{"compound": "GaF3", "space_group": "R-3c", "method": "HSE06+D3", "calculated E_g [eV]": 7.74, "experiment": "band gap 9.6 eV (rhombohedral)"}
{"compound": "tetragonal EuIrGe3", "space_group": "I4mm, tetragonal", "method": "rVV10", "spin moment per Eu atom [μ_B]": 6.70}